Crystal  Method  Shortest bond from adsorbate Cu to surface Al [Å]  Shortest bond from adsorbate Cu to surface Cu [Å]  Cu-P bond length within the adsorbate [Å]  C-P bond length within the adsorbate [Å]
Cu(P(CH3)3) adsorbed on Al/Cu-terminated θ-CuAl2(101)  rev-vdW-DF2  2.43  2.60  2.25  1.83